Computed values

Crystal	Space group	Method	Electronic density of states near the Fermi level (within about 0.2 eV) [states/eV per atom]
SrCuAlSi2	I-4m2	DFT (PBEsol)	0.263